First-principles data

clean Cu(111) single-crystal surface, ordered monolayer of the alcohol C8H18O (R-OH → RO* + ½ H2, R = octyl), grafting density 3.64 molecules/nm², 1 per simulation cell by rev-vdW-DF2 (remark: not checked against measurements) → monolayer formation energy per molecule from the uncoated substrate and the vapor (negative values favorable) -0.85 eV, reaction energy per unit area relative to the uncoated surface and gas-phase molecules (negative = favorable) -3.1 eV/nm², φ (uncoated substrate) 5.07 eV